Simulation summary

compound; space group; functional; result
C4H3BF2LiNO4; Pnma; r2SCAN+rVV10; "absolute value of eQV_zz/h at the boron nucleus 0.597 MHz; highest NQR transition frequency for B 0.305 MHz; Vzz at the N nucleus -6.85 ×10²¹ V/m²; EFG asymmetry parameter η at the N site 0.04; absolute value of eQV_zz/h at the nitrogen nucleus 3.39 MHz; highest NQR transition frequency for N 2.58 MHz"
SrRhCuAs2; I-4m2; DFT (r2SCAN); "absolute value of eQV_zz/h at the arsenic nucleus 70.6 MHz; highest NQR transition frequency for As 35.9 MHz"